Calculated properties

α-cristobalite SiO2(101) slab terminated by 4.9 single Si–OH groups per nm² of surface, etch step (*O)2SiF2 + HCOOH(g) → (*O)SiF2(OCHO) + *OH (HCOOH breaking the Si-O back bond; once the site has reacted with 1 HF), simulation cell of 1.63 nm² | HSE06-D3(BJ)//r²SCAN+rVV10 (remark: not checked against measurements) | adsorption energy before reaction (negative if bound): -0.65 eV | reaction energy (from the separated reactants to the product): 0.13 eV | reaction energy (from the separated reactants to the product, at the best site found): -0.04 eV
Si0.5Ge0.5(100) (2×1) reconstruction with one H on each atom of the dimers, etch step (*Ge)2(*GeH)SiF + HF(g) → (*Ge)2SiF2 + *GeH2 (HF breaking the Si-Ge dimer bond), initial Si site coordination: 1 F at 1.61 Å + 3 Ge at 2.38/2.39/2.45 Å, A_cell = 1.22 nm² | HSE06-D3(BJ)//r²SCAN+rVV10 (remark: not checked against measurements; one random arrangement of the alloy) | adsorption energy before reaction (negative if bound): -0.26 eV | reaction energy (from the separated reactants to the product): -1.28 eV
Si(100)(2×1)-H, one H atop each dimer atom, etch step H2O2(g) → H2O (near the surface, with no covalent bond to it) + O (on the site's own Si and its neighbour Si), with the surface's Si-Si (the named bond) parted (the first reaction of H2O2 near the Si-Si dimer bond of (*O)(*Si)(*SiH)SiH; O inserted in one of its back bonds), surface area of 1.18 nm² per cell | HSE06-D3(BJ)//r²SCAN+rVV10 with a CCSD(T) cluster correction (remark: not checked against measurements) | adsorption energy before reaction (negative if bound): -0.32 eV | reaction energy (from the separated reactants to the product): -5.97 eV
otherwise H-covered 4H-SiC(0001) with bilayer steps, reaction SiH2(g) → SiH2* (addition to dangling bonds; the Si atom bridges the two sites) at two neighbouring atoms of a step's edge (bare C and bare C), 2.62 nm² cell | ωB97M-V//r²SCAN+rVV10 (remark: not checked against measurements; a structure isn't fully relaxed; one of the step's bonds has already formed) | adsorption energy before reaction (negative if bound): -3.85 eV
Ge(110) surface with all other surface sites capped by H, reaction SiCl4(g) → SiCl3* + Cl* (dissociative adsorption) at two bonded surface atoms (bare Ge and bare Ge), A = 1.36 nm² per surface cell | RPBE//r²SCAN+rVV10 (remark: not checked against measurements) | adsorption energy before reaction (negative if bound): 0.24 eV | reaction energy (from the separated reactants to the product): -0.26 eV
β-ZrF4(100), ligand transfer F* + SiHCl(CH3)2 → Cl* + SiHF(CH3)2, which hands Cl to a top Zr atom (originally bonded to 6 F), 1.54 nm² cell | RPBE//r²SCAN+rVV10 (remark: not checked against measurements) | adsorption energy before reaction (negative if bound): 0.31 eV | reaction energy (from the separated reactants to the separated products): 0.06 eV | reaction energy (from the separated reactants to the adsorbed products, before desorption): 0.38 eV | desorption energy of the gaseous product: -0.33 eV
GaN(0001) with H background coverage around the reaction site, reaction InCH3(g) + NH2* → NH(InH(CH3))* (insertion in a surface bond) at a surface Ga atom, H adatoms at 0.75 per surface atom, one of them on an adjacent Ga, 1.05 nm² cell | rev-vdW-DF2//r²SCAN+rVV10 (remark: not checked against measurements; the surface rearranged as it relaxed) | adsorption energy before reaction (negative if bound): -2.33 eV | reaction energy (from the separated reactants to the product): -1.10 eV
Ru(0001), with a quarter layer of O in hcp hollows (2×2), etch step HCl(g) → Cl (on 1 Ru) + H (on 1 O) (HCl splitting its H-Cl bond, starting over Ru and O), 1.01 nm² cell | r²SCAN+rVV10 (remark: not checked against measurements) | adsorption energy before reaction (negative if bound): -0.74 eV | reaction energy (from the separated reactants to the product): -1.25 eV
OH-covered a-InGaZnO4 with 6.9 OH nm⁻², reaction O-MoO2Cl* + H2O → O-MoO2(OH)* + HCl (co-reactant's ligand exchange; following O-H* + MoO2Cl2 → O-MoO2Cl* + HCl; the grafted Mo is bonded to one O and one OH of the surface), A = 1.16 nm² per surface cell | ωB97M-V//r²SCAN+rVV10 (remark: not checked against measurements; one patch of a glass that a learned potential made) | adsorption energy before reaction (negative if bound): -1.11 eV | reaction energy (from the separated reactants to the separated products): 0.34 eV | reaction energy (from the separated reactants to the separated products, at the best site found): 0.32 eV
amorphous Al2O3 with an unpassivated surface, ligand transfer O* + SF4 → O-SF3* + F*, which hands F to a top Al atom (originally bonded to 3 O), surface area of 1.11 nm² per cell | ωB97M-V//r²SCAN+rVV10 (remark: not checked against measurements; a ligand has nearly transferred in the adsorbed state; one patch of a glass that a learned potential made) | adsorption energy before reaction (negative if bound): -1.15 eV
H-covered In0.25Ga0.75N(000-1), reaction Mg(C5H5)2(g) + H* → MgC5H5* + C5H6(g) (exchange with a surface group; the molecule's C atom bonds to the surface group's H atom, and the rest of the molecule stays on the surface) at a surface N atom, H on three top atoms in four, 1.11 nm² cell | RPBE//r²SCAN+rVV10 (remark: not checked against measurements; one random arrangement of the alloy) | adsorption energy before reaction (negative if bound): 0.22 eV | reaction energy (from the separated reactants to the separated products): 0.36 eV | reaction energy (from the separated reactants to the adsorbed products, before desorption): 0.54 eV | desorption energy of the gaseous product: -0.18 eV
hydroxylated wurtzite ZnO(0001) with 5.6 bridging OH/nm², reaction O-H* + GaCl3 → O-GaCl2* + HCl (first ligand exchange), A = 1.08 nm² per surface cell | RPBE//r²SCAN+rVV10 (remark: not checked against measurements; the polar slab has an unscreened field) | adsorption energy before reaction (negative if bound): -1.64 eV | reaction energy (from the separated reactants to the separated products): -0.64 eV | reaction energy (from the separated reactants to the adsorbed products, before desorption): -0.63 eV | desorption energy of the gaseous product: -0.02 eV
HfF4(100), ligand transfer F* + BCl3 → Cl* + BFCl2, which hands Cl to a top Hf atom (originally bonded to 6 F), 1.52 nm² cell | rev-vdW-DF2//r²SCAN+rVV10 (remark: not checked against measurements) | adsorption energy before reaction (negative if bound): -0.37 eV | reaction energy (from the separated reactants to the separated products): -0.30 eV | reaction energy (from the separated reactants to the adsorbed products, before desorption): -0.34 eV | desorption energy of the gaseous product: 0.04 eV
clean (010) facet of NiSi (space group No. 62, Pnma setting, b shortest), etch step NF3(g) → F (on 1 Si) + NF2 (on 1 Si) (NF3 breaking its N-F bond), surface area of 1.13 nm² per cell | RPBE//r²SCAN+rVV10 (remark: not checked against measurements; the surface is metastable, as it has a lower form) | adsorption energy before reaction (negative if bound): 0.28 eV | reaction energy (from the separated reactants to the product): -3.62 eV
hydroxylated anatase TiO2(001), with 4.7 terminal OH per nm², reaction O-H* + HfCl4 → O-HfCl3* + HCl (first ligand exchange), 1.28 nm² cell | RPBE//r²SCAN+rVV10 (remark: not checked against measurements) | adsorption energy before reaction (negative if bound): 0.51 eV | reaction energy (from the separated reactants to the separated products): 0.17 eV | reaction energy (from the separated reactants to the adsorbed products, before desorption): 0.26 eV | desorption energy of the gaseous product: -0.09 eV
β-Si3N4(0001) with 6.0 NH2 and 6.0 NH per nm², reaction N-H* + Hf(OMe)4 → N-Hf(OMe)3* + MeOH (first ligand exchange), 1.50 nm² cell | HSE06-D3(BJ)//r²SCAN+rVV10 (remark: not checked against measurements) | adsorption energy before reaction (negative if bound): -1.25 eV | reaction energy (from the separated reactants to the separated products): -0.05 eV | reaction energy (from the separated reactants to the separated products, at the best site found): -0.52 eV | reaction energy (from the separated reactants to the adsorbed products, before desorption): -0.79 eV | desorption energy of the gaseous product: 0.74 eV
bare InP(110), reaction HfCl4 → HfCl3* + Cl* (dissociative adsorption), 1.47 nm² cell | HSE06-D3(BJ)//r²SCAN+rVV10 (remark: not checked against measurements) | adsorption energy before reaction (negative if bound): -1.76 eV | reaction energy (from the separated reactants to the product): -1.39 eV
bare monoclinic HfO2(-111), etch step CH2F2(g) → CH2F (on 1 Hf and 1 O) + F (on 1 Hf) (CH2F2 breaking its C-F bond), 1.31 nm² cell | r²SCAN+rVV10 (remark: not checked against measurements) | adsorption energy before reaction (negative if bound): -0.88 eV | reaction energy (from the separated reactants to the product): -2.30 eV